First-principles data

## HCOOH* → CHOH* + O* on Mo(321) precovered with 1.2 C6H6/nm², A = 1.67 nm²
RPBE//rev-vdW-DF2 results
remark: any barrier to entering the layer is left out
energy of the transition state relative to the gas-phase reactant: -0.07 eV

## non-crystalline In–Ga–Zn oxide with [In]:[Ga]:[Zn] = 2:3:1, In atom (bonded to 6 O; 2.78 Å from the defect) at interstitial H (charge -1; as a hydroxyl; nearest metals Zn at 2.2 Å, In at 2.4 Å, In at 2.6 Å, In at 2.8 Å and Ga at 3.3 Å)
r2SCAN results
remark: such values missed their lab check, which had only other elements; a learned potential made the glass; metals trap two of the electrons, and in HSE06 such forms are almost never as stable as charge +1
quadrupole coupling C_Q of ¹¹⁵In: -382 MHz
field-gradient asymmetry η: 0.21

## (2×1) dimer reconstruction of silicon (100) bearing one chemisorbed hydrogen atom on each dimer atom, reaction Si-H* + Al2Me6 → Si-Al2Me5* + CH4 (ligand exchange on a hydrogen-ended surface), simulation cell of area 1.18 nm²
r2SCAN+rVV10 results
length of the new Al-Si bond in the product: 2.45 Å

## an extra Nb atom in amorphous Pd80Si20, relaxed from the largest voids, mean over sites
RPBE on r2SCAN geometries results
remark: not checked against measurements; a learned potential made the glass; other atoms move most in some hops
solution energy at the easiest hop's saddle (against bulk Nb): 0.88 eV

## monoclinic P21/c Hf0.5Zr0.5O2 with 3.12% anion-site N doping and 1.56% of O sites vacant for charge compensation, εxx = εyy = 0% referred to the polar phase's (111) plane, this phase's own lowest-energy orientation, one SQS realization, Hf16Zr16O61N2
HSE06 on r2SCAN+rVV10 geometries results
remark: not checked against measurements; the monoclinic phase is strongly distorted
highest filled level relative to the polar Pca21 film's (aligned at the anions): 0.05 eV
lowest empty level relative to the polar Pca21 film's (aligned at the anions): 0.20 eV

## a-InGaO (In:Ga = 2:1), In atom (bonded to 6 O; 3.71 Å from the defect) at interstitial H (charge -1; as H on metal; nearest metals In at 1.7 Å, Ga at 2.6 Å, In at 2.8 Å, In at 3.0 Å and In at 3.4 Å)
r2SCAN results
remark: not checked against measurements; a learned potential made the glass; usually not the lowest form at this charge; includes a lasting rearrangement of the glass; without the cell's charged background, about 0.2 eV higher per unit of positive charge; with the core hole its sign may differ
initial-state In 1s binding-energy shift (relative to its element's mean in the defect-free film): -0.28 eV
initial-state In 1s binding-energy shift (relative to the same atom without the defect): 0.07 eV

## (3OH + H2O)/GaN(0001) with one adsorbate on each top-layer Ga, surface O atom (bonded to H and Ga, and to In of the adsorbate; donating an H bond to O; level with the adsorbate-free surface's top heavy atom; one of 2 alike) beside the adsorbed product of the step O-H* + InMe3 → O-InMe2* + CH4, adsorbed at an areal density of 0.95/nm²
r2SCAN+rVV10 results
remark: the slab has an unscreened polarization field; the surface is metastable, as it has a lower form; the product may have lower forms
bond length O-H: 0.99 Å
bond length O-Ga: 1.88 Å
bond length O-In (to the adsorbate): 2.19 Å
hydrogen-bond length from H to its acceptor (donated to O): 1.78 Å

## aqueous [Cr(C3H2O4)2(H2O)2]⁻ ion, octahedral, quartet, ligand bound by 4 carboxyl O; ligand, in any protonation state: malonate
ωB97M-V/SMD//B3LYP-D4 with no outer waters results
lowest Wiberg bond order from Cr to the ligand's carboxyl O: 0.42
highest Wiberg bond order from Cr to the ligand's carboxyl O: 0.46
Wiberg bond order from Cr to water: 0.27

## reaction Ni(tmeda)Cl2* → NiCl2* + tmeda* on Ni/Si-terminated NiSi(111) precovered with 2.6 Si per nm², 1.54 nm² cell, tmeda: tetramethylethylenediamine
optB88-vdW//rev-vdW-DF2 results
remark: the same calculation in rev-vdW-DF2 missed its lab check on clean surfaces' barriers; the saddle has no imaginary mode on a rigid slab; the surface itself rearranges; DFT didn't follow the whole path; further bonds break past the saddle
energy of the transition state relative to the gas-phase reactant: -1.40 eV

## GaAl3P4 [P-43m], K on Al's site, an ordered alloy
r2SCAN results
remark: this charge state isn't settled
Bader charge of the K atom (defect charge +1): 0.75 e

## bare MgO(100), F atom (bonded to C; F-C 1.37 Å) of intact adsorbed hexafluorobutadiene, coverage 0.71 per nm²
PBEsol ΔSCF on r2SCAN+rVV10 geometries results
remark: not checked against measurements; at best metastable, as a reacted form is lower
core-level F 1s binding-energy shift (relative to F bonded to C in gaseous C4F6, 1.35 Å from its heavy neighbour): -2.78 eV

## bare (110) surface of GaAs, etch step (*As)2(*AsF)GaF → the surface without it + GaF(g) (GaF leaving; once the site has reacted with 1 F2), in-plane cell area of 1.35 nm²
r2SCAN+rVV10 results
remark: a structure isn't fully relaxed; it's only for a move to another site; the saddle may be that of another motion; charges from the smooth valence density
Bader charge of the reacting Ga atom at the transition state: 0.89 e

## a shorted capacitor of wurtzite Al0.67Sc0.33N (0001) between Mo(110) electrodes, 8 cation planes thick, ordered alloy with zigzag chains of the rarer cation, bcc Mo strained to fit the film, single domain, with In in place of all the outermost cations at its top interface, polarized away from the top interface, at the interface that the polarization points toward
r2SCAN+rVV10 results
remark: not checked against measurements; an interface reacted
distance from the film's outermost cations to the electrode's first plane: 2.58 Å
buckling of the electrode's first plane: 0.52 Å
Bader charge of the nearer half of the electrode: -3.13 e/nm²
mean Bader charge of the film's outermost N: -2.21 e
greatest height of the film's N beyond its outermost cations: -0.30 Å

## Mo2C [Pbcn], Pt migration by the vacancy mechanism, on Mo's site, paired with a vacancy of Mo, axes a < c < b
r2SCAN results
Bader charge of Pt (at the transition state): -0.33 e
magnetic moment of Pt (at the transition state): 0 μB
relaxation volume (at the transition state): -1.9 Å³
shortest Pt-C distance (at the transition state): 2.11 Å

## the aqueous cleavage of the Al-O bond of Al(OH)2(H2O)-OSi(OH)3 (a cluster model of a silicate of Al) by HCl, 3 further explicit waters, etchant at 1 mol/L, its parts already together, a path on which the metal first binds the new group
ωB97M-V/SMD//B3LYP-D4 results
remark: this method missed its lab check; includes the metal's uptake of water; the metal may hold too few waters; forms with a further bridge, which can be much lower, were left out
electronic energy of the reactant complex relative to the separated reactants: -117.0 kJ/mol

## intermediate of the gas-phase ligand exchange Ti(N(CH3)2)4 + SiH2Cl2 → TiH(N(CH3)2)3 + SiHCl2N(CH3)2, total spin 0, having both the existing and the new bonds
ωB97X-D3(BJ) results
Ti-N distance (bond that the reaction breaks): 2.15 Å
Ti-N Mayer bond order (bond that the reaction breaks): 0.47
Si-H distance (bond that the reaction breaks): 1.61 Å
Si-H Mayer bond order (bond that the reaction breaks): 0.57
Ti-H distance (bond that the reaction forms): 1.91 Å
Ti-H Mayer bond order (bond that the reaction forms): 0.34

## disilicon dinitride oxide (Si2N2O) [Cmc2_1, orthorhombic], N–B complex (N_O–B_Si), charge 0, spin 1, about C1 symmetry, nucleus: N with 1 B at 1.56 Å and 2 Si at 1.72 Å, 2.47 Å from the atom with the most spin
HSE06 results
net p spin on the atom (in its PAW sphere): 0.062 electrons

## non-crystalline In–Ga–Zn oxide with [In]:[Ga]:[Zn] = 2:1:1, In atom (bonded to 5 O; 3.98 Å from the defect) at an O vacancy (charge 0; the missing O was bonded to 1 In, 2 Ga and 1 Zn; nearest metals Ga at 1.6 Å, Ga at 1.6 Å, In at 2.2 Å, Zn at 2.4 Å and In at 3.7 Å)
LAK on r2SCAN geometries results
remark: such values missed their lab check, which had only other elements; a learned potential made the glass
quadrupole coupling C_Q of ¹¹⁵In: -213 MHz

## the transition state for diffusion of Cl into the Mo/Si-terminated tetragonal MoSi2(110) surface, 1.9 Cl atoms/nm², between its most stable site on the surface and that 2.15 to 4.3 Å deep
rev-vdW-DF2 results
remark: the saddle leads to a state with a displaced host atom
height of Cl above the clean surface's top atoms: -3.80 Å
distance from Cl to the nearest Si: 2.17 Å
distance from Cl to the nearest Mo: 2.29 Å
Bader charge of Cl: -0.94 e

## atomic I adsorbed on Si-terminated PtSi(011) (axes b < a < c) precovered with 15.8 Si per nm², A = 1.58 nm²
rev-vdW-DF2 results
remark: the surface itself rearranges; the layer rearranges into a lower form than its reference; the search may have missed a lower arrangement of the layer
shortest bond from adsorbate I to surface Si: 2.48 Å

## gas-phase formation of WO(NH2)4 and HF from WO(NH2)3F and NH3 by protonolysis
ωB97M-V//ωB97X-D3(BJ) results
remark: this method missed its lab check on transition metals' reaction enthalpies
reaction enthalpy at 298 K: 118.5 kJ/mol
Gibbs energy of reaction at 100 °C and 1 bar: 119.3 kJ/mol
Gibbs energy of reaction at 200 °C and 1 bar: 119.3 kJ/mol
Gibbs energy of reaction at 300 °C and 1 bar: 119.0 kJ/mol
Gibbs energy of reaction at 400 °C and 1 bar: 118.6 kJ/mol

## the gas-phase dissociative ionization e⁻ + Fe(CO)(NO)2 → Fe(CO)(NO)⁺ + NO + 2 e⁻
CCSD(T)//ωB97X-D3(BJ) results
remark: not checked against measurements; a ground state's spin is unsure
thermochemical threshold energy at 0 K: 9.18 eV

## gas-phase conversion of IrCl3 to Ir(SiHCl2)Cl2 via silylation by SiH2Cl2 with release of HCl
PW6B95-D3(BJ)//ωB97X-D3(BJ) results
remark: not checked against measurements; strong spin-orbit coupling is left out
transition-state enthalpy at 298 K (relative to the separated reactants, triplet path, step 1 of 2): -88.1 kJ/mol

## non-crystalline In–Ga–Zn oxide with [In]:[Ga]:[Zn] = 1:3:6, O atom (bonded to 1 In, 1 Ga and 1 Zn; 3.24 Å from the defect) at interstitial H (charge -1; as a hydroxyl; nearest metals Zn at 2.6 Å, Zn at 2.7 Å, Zn at 2.9 Å, Ga at 3.0 Å and In at 3.2 Å)
r2SCAN results
remark: not checked against measurements; a learned potential made the glass; it may ionize in a larger cell; metals trap two of the electrons, and in HSE06 such forms are almost never as stable as charge +1; without the cell's charged background, about 0.2 eV higher per unit of positive charge; with the core hole its sign may differ
initial-state O 1s binding-energy shift (relative to its element's mean in the defect-free film): 0.11 eV
initial-state O 1s binding-energy shift (relative to the same atom without the defect): 0.06 eV

## an O vacancy near the interface of amorphous Al2O3 on amorphous SiO2, 6.1 Å into the amorphous SiO2 from interface 1, total charge 0, reaction: among the atoms of Si-Si + HF, a step that breaks F-H and forms Si-H and Si-F
RPBE results
remark: one path at one site in one model; a more direct path may be much lower; may include a change elsewhere in the stack; not checked against measurements
reverse barrier: 3.90 eV

## monoclinic zirconia, vacancy–Ta complex (Va_Zr–Ta_Zr), charge -3, atom: O with 2 Zr at 1.93 to 2.01 Å, 2.1 Å from the defect
PBEsol ΔSCF on r2SCAN geometries results
remark: such values missed their lab check
core-level O 1s binding-energy shift (relative to the same site in the perfect crystal): -1.29 eV
core-level O 1s binding-energy shift (relative to the mean over O's sites in the perfect crystal): -1.51 eV

## amorphous InGaZnO4 with 6.9 OH/nm², band of the O-H stretch of hydrogen-bonded OH bonded to Ga and In (the lower in wavenumber of 2 such; one mode per cell) at the reacting site after the step O-H* + WF6 → O-WF5* + HF, simulation cell of 1.2 nm²
r2SCAN+rVV10 results
remark: not checked against measurements; one small patch, and a learned potential made the glass; the product may have lower forms
infrared intensity (per cell, field normal to the surface): 14 km/mol

## monoclinic gallium oxide, Be replacing Ga (Be_Ga), Ga site with 4 O ligands, mean bond length 1.84 Å, net spin moment 1 μB when the charge is 0 and 0 μB when it is -1
DD-r2SCAN + one-dimensional multiphonon theory with HSE06 coupling results
remark: the carrier changes its orbital on the way; the host also self-traps holes; from an extrapolated curve; near or past the s-wave limit, so it only shows fast capture; such values missed their lab check badly, and real capture can be far faster
direct multiphonon capture cross-section at 300 K (hole capture at charge -1): 9.9e-13 cm²

## germanium (Ge), F–C complex (F_i–C_Ge), at the measured lattice, charge +1, Cs symmetry, local vibrational mode: the 3rd highest of 4, mainly a stretch of Ge-F
r2SCAN results
share of the mode's kinetic energy (on the defect's F): 0.76
share of the mode's kinetic energy (on the defect's C): 0.14
share of the mode's kinetic energy (on a Ge 1.87 Å from the defect's F): 0.08
angle of the motion from a ⟨111⟩ direction (for the defect's F): 4 degrees

## clean W(110) surface after uptake of 4.7 S atoms/nm², cell area 0.85 nm²
r2SCAN+rVV10 results
remark: this method missed its lab check on level shifts
work function: 4.98 eV
change in work function from the unmodified surface: 0.04 eV

## α-cristobalite SiO2(101) with 4.9 single silanols per nm², band of the antisymmetric Mo-Cl stretch of Cl bonded to Mo (the lower in wavenumber of 2 such; one mode per cell) at the reacting site after the step O-MoCl4* + SiH4 → O-MoHCl3* + SiH3Cl (earlier: MoCl5 binds at O-H and loses Cl as HCl), 1.6 nm² cell
r2SCAN+rVV10 results
remark: such values missed their lab check in r2SCAN+rVV10; noisy force constants; the product may have lower forms; less sure, as it couples to atoms that were held
harmonic wavenumber: 332 cm-1

## NH2/NH-terminated β-Si3N4(0001) (6.0 and 6.0 nm⁻², respectively), etch step (*N)SiF3 + CF4(g) → *N(CF3) + SiF4(g) (CF4 breaking the last Si-N back bond; once the site has reacted with 2 HF; the site also has a dative bond), cell area 1.50 nm²
r2SCAN+rVV10 results
remark: the reference surface relaxed to a lower form
length of the new N-C bond in the product: 1.38 Å